{"formula": "[BiF(H2O)7]²⁺(aq) + F⁻(aq) ⇌ [BiF2(H2O)5]⁺(aq) + 2 H2O", "xc": "ωB97M-V/C-PCM//B3LYP-D4 with no outer waters", "remark": "the same calculation in ωB97M-V/SMD missed its lab check", "lg K for complex formation at 25 °C": 22.3}
{"formula": "[Co(NH3)(H2O)5]³⁺ + NH3 ⇌ [Co(NH3)2(H2O)4]³⁺ + H2O in water", "xc": "PBE0-D3(BJ)/SMD//B3LYP-D4 with 12 explicit outer waters", "remark": "the same calculation in ωB97M-V/SMD missed its lab check; the method's mean absolute error on like measurements is 2.2 log units", "lg K for complex formation at 25 °C": 8.8}
{"formula": "reaction [Ga(H2O)6]³⁺ + C6H4NO2⁻ ⇌ [Ga(C6H4NO2)(H2O)4]²⁺ + 2 H2O in aqueous solution", "case": "ligand, in any protonation state: picolinate", "xc": "DLPNO-CCSD(T)/CBS//B3LYP-D4 plus ωB97M-V/SMD solvation with no outer waters", "remark": "the same calculation in ωB97M-V/SMD missed its lab check; the method's mean absolute error on like measurements is 9.5 log units", "lg K for complex formation at 25 °C": 21.3}
{"formula": "the aqueous equilibrium [GaCl2(H2O)4]⁺ + Cl⁻ ⇌ [GaCl3(H2O)] + 3 H2O", "xc": "r2SCAN-D4/SMD//B3LYP-D4 with 12 explicit outer waters", "remark": "the same calculation in ωB97M-V/SMD missed its lab check; the method's mean absolute error on like measurements is 1.9 log units", "lg K for complex formation at 25 °C": -2.3}
{"formula": "aqueous complex formation ([Pb(H2O)6]^2+ + C6H4N3^- = [Pb(C6H4N3)(H2O)5]^+ + H2O)", "case": "ligand, in any protonation state: benzotriazole", "xc": "ωB97M-V/C-PCM//B3LYP-D4 with no outer waters", "remark": "the same calculation in ωB97M-V/SMD missed its lab check", "lg K for complex formation at 25 °C": 9.6}
{"formula": "[Al(C3H2O4)(H2O)4]^+ + C3H2O4^2- = [Al(C3H2O4)2(H2O)2]^- + 2 H2O (aqueous)", "case": "ligand, in any protonation state: malonate", "xc": "LC-ωPBE-D3(BJ)/SMD//B3LYP-D4 with no outer waters", "remark": "the same calculation in ωB97M-V/SMD missed its lab check; the method's mean absolute error on like measurements is 8.8 log units", "lg K for complex formation at 25 °C": 20.1}
{"formula": "the aqueous equilibrium [Ni(H2O)6]²⁺ + C10H12N2O8⁴⁻ ⇌ [Ni(C10H12N2O8)(H2O)]²⁻ + 5 H2O", "case": "ligand, in any protonation state: ethylenediaminetetraacetate", "xc": "ωB97M-V/SMD//B3LYP-D4 with no outer waters", "remark": "this method missed its lab check; the method's mean absolute error on like measurements is 8.1 log units; a species may have a lower form", "lg K for complex formation at 25 °C": 45.2, "standard reaction free energy ΔG° at 25 °C [kJ/mol]": -258.0}
{"formula": "[ZrCl2(H2O)6]²⁺(aq) + Cl⁻(aq) ⇌ [ZrCl3(H2O)4]⁺(aq) + 2 H2O", "xc": "PBE0-D3(BJ)/SMD//B3LYP-D4 with 12 explicit outer waters", "remark": "the same calculation in ωB97M-V/SMD missed its lab check; the method's mean absolute error on like measurements is 2.2 log units", "lg K for complex formation at 25 °C": 0.1}
{"formula": "the aqueous equilibrium [Bi(H2O)8]³⁺ + NH2OH ⇌ [Bi(NH2OH)(H2O)7]³⁺ + H2O", "case": "ligand, in any protonation state: hydroxylamine", "xc": "ωB97M-V/SMD//B3LYP-D4 with 12 explicit outer waters plus a DLPNO-CCSD(T) correction found without them", "remark": "the same calculation in ωB97M-V/SMD missed its lab check; the method's mean absolute error on like measurements is 2.3 log units", "lg K for complex formation at 25 °C": 6.2}
{"formula": "[Fe(CN)2(H2O)4](aq) + CN⁻(aq) ⇌ [Fe(CN)3(H2O)3]⁻(aq) + H2O", "case": "ligand, in any protonation state: cyanide", "xc": "LC-ωPBE-D3(BJ)/SMD//B3LYP-D4 with no outer waters", "remark": "the same calculation in ωB97M-V/SMD missed its lab check; the method's mean absolute error on like measurements is 8.8 log units; a species may have a lower form", "lg K for complex formation at 25 °C": 7.1}
{"formula": "stepwise complex formation [CrF4(H2O)2]⁻ + F⁻ ⇌ [CrF5(H2O)]²⁻ + H2O in water", "xc": "ωB97M-V/SMD//B3LYP-D4 with no outer waters", "remark": "this method missed its lab check; the method's mean absolute error on like measurements is 8.1 log units", "lg K for complex formation at 25 °C": 9.9, "standard reaction free energy ΔG° at 25 °C [kJ/mol]": -56.5}
{"formula": "the aqueous equilibrium [Ag(NH2OH)(H2O)3]⁺ + NH2OH ⇌ [Ag(NH2OH)2(H2O)]⁺ + 2 H2O", "case": "ligand, in any protonation state: hydroxylamine", "xc": "DLPNO-CCSD(T)/CBS//B3LYP-D4 plus ωB97M-V/SMD solvation with no outer waters", "remark": "the same calculation in ωB97M-V/SMD missed its lab check; the method's mean absolute error on like measurements is 9.5 log units", "lg K for complex formation at 25 °C": 4.9}
{"formula": "[Ga(H2O)6]³⁺ + C3H4N2 ⇌ [Ga(C3H4N2)(H2O)5]³⁺ + H2O in water", "case": "ligand, in any protonation state: pyrazole", "xc": "LC-ωPBE-D3(BJ)/SMD//B3LYP-D4 with no outer waters", "remark": "the same calculation in ωB97M-V/SMD missed its lab check; the method's mean absolute error on like measurements is 8.8 log units", "lg K for complex formation at 25 °C": 4.5}
{"formula": "[Cu(H2O)4]⁺(aq) + C2H3N3(aq) ⇌ [Cu(C2H3N3)(H2O)2]⁺(aq) + 2 H2O", "case": "ligand, in any protonation state: 1,2,4-triazole", "xc": "r2SCAN-D4/SMD//B3LYP-D4 with 12 explicit outer waters", "remark": "the same calculation in ωB97M-V/SMD missed its lab check; the method's mean absolute error on like measurements is 1.9 log units; a structure keeps a stray imaginary mode", "lg K for complex formation at 25 °C": 5.4}
{"formula": "reaction [Ir(H2O)6]³⁺ + Cl⁻ ⇌ [IrCl(H2O)5]²⁺ + H2O in aqueous solution", "xc": "ωB97M-V/C-PCM//B3LYP-D4 with no outer waters", "remark": "the same calculation in ωB97M-V/SMD missed its lab check; a structure keeps a stray imaginary mode", "lg K for complex formation at 25 °C": 19.3}
{"formula": "[Co(H2O)6]²⁺ + SO4²⁻ = [Co(SO4)(H2O)5] + H2O (aqueous)", "case": "ligand, in any protonation state: sulfate", "xc": "r2SCAN-D4/SMD//B3LYP-D4 with 12 explicit outer waters", "remark": "the same calculation in ωB97M-V/SMD missed its lab check; the method's mean absolute error on like measurements is 1.9 log units", "lg K for complex formation at 25 °C": 6.0}
{"formula": "[Pd(NH3)3(H2O)]²⁺ + NH3 ⇌ [Pd(NH3)4]²⁺ + H2O in water", "xc": "ωB97M-V/SMD//B3LYP-D4 with 12 explicit outer waters plus a DLPNO-CCSD(T) correction found without them", "remark": "the same calculation in ωB97M-V/SMD missed its lab check; the method's mean absolute error on like measurements is 2.3 log units; a structure keeps a stray imaginary mode", "lg K for complex formation at 25 °C": 7.7}
{"formula": "[Ni(H2O)6]²⁺ + C8H4O4²⁻ = [Ni(C8H4O4)(H2O)5] + H2O (aqueous)", "case": "ligand, in any protonation state: phthalate", "xc": "r2SCAN-D4/SMD//B3LYP-D4 with 12 explicit outer waters", "remark": "the same calculation in ωB97M-V/SMD missed its lab check; the method's mean absolute error on like measurements is 1.9 log units", "lg K for complex formation at 25 °C": 8.2}
{"formula": "addition of NH3 to [Sn(H2O)5]²⁺ to form [Sn(NH3)(H2O)5]²⁺ in aqueous solution", "xc": "r2SCAN-D4/SMD//B3LYP-D4 with 12 explicit outer waters", "remark": "the same calculation in ωB97M-V/SMD missed its lab check; the method's mean absolute error on like measurements is 1.9 log units", "lg K for complex formation at 25 °C": -0.8}
{"formula": "[Au(H2O)4]³⁺ + NH3 ⇌ [Au(NH3)(H2O)3]³⁺ + H2O in water", "xc": "r2SCAN-D4/SMD//B3LYP-D4 with no outer waters", "remark": "the same calculation in ωB97M-V/SMD missed its lab check; the method's mean absolute error on like measurements is 8.8 log units", "lg K for complex formation at 25 °C": 22.6}
{"formula": "reaction [Y(H2O)8]³⁺ + C2H4NO2⁻ ⇌ [Y(C2H4NO2)(H2O)6]²⁺ + 2 H2O in aqueous solution", "case": "ligand, in any protonation state: glycinate", "xc": "DLPNO-CCSD(T)/CBS//B3LYP-D4 plus ωB97M-V/SMD solvation with no outer waters", "remark": "the same calculation in ωB97M-V/SMD missed its lab check; the method's mean absolute error on like measurements is 9.5 log units", "lg K for complex formation at 25 °C": 11.6}
{"formula": "aqueous complex formation ([Ni(H2O)6]^2+ + H3SiO4^- = [Ni(H3SiO4)(H2O)5]^+ + H2O)", "case": "ligand, in any protonation state: silicate", "xc": "r2SCAN-D4/SMD//B3LYP-D4 with 12 explicit outer waters", "remark": "the same calculation in ωB97M-V/SMD missed its lab check; the method's mean absolute error on like measurements is 1.9 log units", "lg K for complex formation at 25 °C": 3.6}
{"formula": "binding of C4H5NO4²⁻ to [Fe(H2O)6]³⁺ in water to give [Fe(C4H5NO4)(H2O)3]⁺ and 3 H2O", "case": "ligand, in any protonation state: iminodiacetate", "xc": "ωB97M-V/SMD//B3LYP-D4 with no outer waters", "remark": "this method missed its lab check; the method's mean absolute error on like measurements is 8.1 log units", "lg K for complex formation at 25 °C": 35.1, "standard reaction free energy ΔG° at 25 °C [kJ/mol]": -200.5}
{"formula": "[Pb(H2O)6]²⁺(aq) + F⁻(aq) ⇌ [PbF(H2O)3]⁺(aq) + 3 H2O", "xc": "LC-ωPBE-D3(BJ)/SMD//B3LYP-D4 with no outer waters", "remark": "the same calculation in ωB97M-V/SMD missed its lab check; the method's mean absolute error on like measurements is 8.8 log units", "lg K for complex formation at 25 °C": 18.0}
{"formula": "[Cr(H2O)6]³⁺ + C3H4N2 ⇌ [Cr(C3H4N2)(H2O)5]³⁺ + H2O in water", "case": "ligand, in any protonation state: pyrazole", "xc": "r2SCAN-D4/SMD//B3LYP-D4 with 12 explicit outer waters", "remark": "the same calculation in ωB97M-V/SMD missed its lab check; the method's mean absolute error on like measurements is 1.9 log units", "lg K for complex formation at 25 °C": 3.6}
{"formula": "addition of one HS⁻ ligand to [Cu(H2O)4]⁺ in water to form neutral [Cu(HS)(H2O)] with loss of 3 H2O", "case": "ligand, in any protonation state: sulfide", "xc": "PBE0-D3(BJ)/SMD//B3LYP-D4 with no outer waters", "remark": "the same calculation in ωB97M-V/SMD missed its lab check; the method's mean absolute error on like measurements is 8.8 log units", "lg K for complex formation at 25 °C": 21.3}
{"formula": "the aqueous equilibrium [Cu(H2O)6]²⁺ + CO3²⁻ ⇌ [Cu(CO3)(H2O)4] + 2 H2O", "case": "ligand, in any protonation state: carbonate", "xc": "ωB97M-V/SMD//B3LYP-D4 with 12 explicit outer waters", "remark": "this method missed its lab check; the method's mean absolute error on like measurements is 1.8 log units", "lg K for complex formation at 25 °C": 10.9, "standard reaction free energy ΔG° at 25 °C [kJ/mol]": -62.4}
{"formula": "the aqueous equilibrium [Hg(NH3)5]²⁺ + NH3 ⇌ [Hg(NH3)6]²⁺", "xc": "ωB97M-V/C-PCM//B3LYP-D4 with no outer waters", "remark": "the same calculation in ωB97M-V/SMD missed its lab check", "lg K for complex formation at 25 °C": -1.9}
{"formula": "[In(H2O)6]³⁺ + NH3 ⇌ [In(NH3)(H2O)5]³⁺ + H2O in water", "xc": "r2SCAN-D4/SMD//B3LYP-D4 with no outer waters", "remark": "the same calculation in ωB97M-V/SMD missed its lab check; the method's mean absolute error on like measurements is 8.8 log units", "lg K for complex formation at 25 °C": 9.0}
{"formula": "binding of C2H6O7P2²⁻ to [Sc(H2O)7]³⁺ in water to give [Sc(C2H6O7P2)(H2O)5]⁺ and 2 H2O", "case": "ligand, in any protonation state: 1-hydroxyethane-1,1-diphosphonate", "xc": "ωB97M-V/SMD//B3LYP-D4 with 12 explicit outer waters", "remark": "this method missed its lab check; the method's mean absolute error on like measurements is 1.8 log units", "lg K for complex formation at 25 °C": 9.4, "standard reaction free energy ΔG° at 25 °C [kJ/mol]": -53.7}
{"formula": "binding of C2H2O2S²⁻ to [Fe(H2O)6]³⁺ in water to give [Fe(C2H2O2S)(H2O)4]⁺ and 2 H2O", "case": "ligand, in any protonation state: thioglycolate", "xc": "ωB97M-V/C-PCM//B3LYP-D4 with no outer waters", "remark": "the same calculation in ωB97M-V/SMD missed its lab check; a ligand is largely a radical, so the oxidation state is only formal", "lg K for complex formation at 25 °C": 50.2}
{"formula": "[Cr(H2O)6]³⁺ + C6H5N3 ⇌ [Cr(C6H5N3)(H2O)5]³⁺ + H2O in water", "case": "ligand, in any protonation state: benzotriazole", "xc": "r2SCAN-D4/SMD//B3LYP-D4 with no outer waters", "remark": "the same calculation in ωB97M-V/SMD missed its lab check; the method's mean absolute error on like measurements is 8.8 log units", "lg K for complex formation at 25 °C": 1.6}